First-principles data

At the PET-OMat-S (machine-learned potential) level, Nb$_8$MnReMo$_2$ intermetallic (C2/m) shows a ΔH$_f$ of -0.11 eV/atom.